Computed values

compound, space group, functional, remark, heat of formation [eV atom⁻¹]
TiHfC2, P4/mmm, DFT (LDA), -, -0.97
Nb3CrO8, Immm, DFT (LDA), doubtful: it includes the strain energy of another functional's geometry, -2.96
Pt4C, Pm-3m, PET-OMat-S (machine-learned potential), -, 0.44
Sn2VSe3Te3, P3m1, optB88-vdW, -, -0.25
FeCd13, C2/m, PET-OMat-S (machine-learned potential), -, 0.05
PbVCrO4, Pnma, PBE+U, -, -2.09
Sr2CaMoO6, Fm-3m, DFT (LDA), -, -3.13
GdTlSeTe, R3m, DFT-PBE, -, -1.23
Ta2WTiO8, Pm, DFT-PBE, -, -2.51
PbMgS2, R-3m, MACE-MPA-0 (machine-learned potential), -, -0.93
In2Ga3AlSb6, P3m1, rev-vdW-DF2, -, -0.08
CdPbAs2, Aem2, DFT-PBEsol, -, 0.09
Ti5MoAl10, P4mm, DFT-PBEsol, -, -0.41
InGa2N2As, I-4m2, PBE+D3(BJ), -, -0.09
ZnSnSi2O7, C2, DFT-PBEsol, -, -2.27
SrMnPbO4, P212121, PBE+U, -, -2.08
TaNbO4, I41md, DFT-PBEsol, -, -2.67
TiTaAl4, Imma, DFT-PBEsol, -, -0.33
MnFePt6, P4/mmm, DFT-PBEsol, -, -0.25
AsMn2SbO6, R3m, DFT (LDA), doubtful: it includes the strain energy of another functional's geometry, -1.54
TaVO4, P-421m, DFT (LDA), doubtful: it includes the strain energy of another functional's geometry, -3.14
Ge2Sb2S5, Cm, DFT-r2SCAN, -, -0.20
PdAgAl4, P4/mmm, PET-OMat-S (machine-learned potential), -, -0.16
Ba2TiPbO6, Amm2, DFT-PBEsol, -, -2.48